According to rMS-RPBEl, In2AlGaSSe3 (Cm) (remark: doubtful: it includes the strain energy of another functional's geometry) has an alloy formation enthalpy from the Cm parent compounds In2Ga2SSe3 and In2Al2SSe3 of -6.410 meV atom⁻¹.